Simulation summary

## triclinic C₁₆Nb₈PbTa₇ (312) surface (P1̄, #2)
DFT (r2SCAN) results
work function: 3.55 eV